{"compound": "Ca₂IrNi₃P₄", "space_group": "P4̄m2, tetragonal", "method": "PBEsol+DMFT", "calculated band gap Eg [eV]": 0.00}
{"compound": "Al₄As₃N", "space_group": "Pm3̄m, cubic", "method": "GFN1-xTB (tight binding)", "V/N [Å^3/atom]": 15.2}
{"compound": "CsCl-type NiMn", "system": "-1% uniaxial strain along [001]", "method": "DFT (r2SCAN)", "magnetization M [μ_B/atom]": 2.41}
{"compound": "Fe₉Co₂Mn", "space_group": "P4/mmm, tetragonal", "method": "DFT (r2SCAN)", "density of states N(E) averaged over approximately EF ± 0.4 eV [states/eV per atom]": 0.611, "spin polarization P close to the Fermi level [%]": -56.04, "G_VRH [GPa]": 86.96, "Young's modulus (Voigt–Reuss–Hill average) [GPa]": 224.2, "elastic stiffness constant C11 [GPa]": 303.8, "elastic stiffness constant C12 [GPa]": 82.37}
{"compound": "BaMgAu", "space_group": "P6̄2m, hexagonal", "system": "+1.5% uniaxial strain along [11-20]", "method": "TM", "remark": "doubtful: the cells may differ in a second way, such as a distortion that only some of them made, so their differences needn't come from the stated change", "density of states N(E) averaged over approximately EF ± 0.2 eV [states/eV per atom]": 0.757}
{"compound": "ScAgNiGa", "space_group": "P6̄m2, hexagonal", "method": "revTPSS", "remark": "doubtful: it includes the strain energy of another functional's geometry", "structural energy difference relative to the P63mc form [meV/atom]": 6.58}
{"compound": "In₃BN₂As₂", "space_group": "Pmm2, orthorhombic", "method": "DFT-PBEsol", "V/N [Å^3/atom]": 17.6}
{"compound": "La₆Co₂Pt", "space_group": "P3̄1m, trigonal", "method": "DFT-PBEsol", "enthalpy of formation [eV atom⁻¹]": -0.25}